DFT results

When Ni2AuIn2 (space group P4/mbm) is calculated with r2SCAN, the formation energy is -0.13 eV/atom. We ran HSE06 on As substituting for P (site 1 of 4) in Al5P4Sb (space group R3m) (1 in 12) and found that its theoretical widest gap near the Fermi level is 0.597 eV and its theoretical gap between filled and empty levels is 0.597 eV.